First-principles data

formula & system & method & remark & minimum Mo-Ir distance [Å] & Q_Bader of solute Mo [e] & GB expansion along the plane normal, referenced to the clean GB [Å] \\
\hline
Mo at the Σ7 (321)[-111] symmetric tilt grain boundary in fcc Ir & substituting for Ir, 3.62 solute atoms per nm² & r2SCAN & the solute's site lies off the boundary plane & 2.61 & 1.20 & 0.01 \\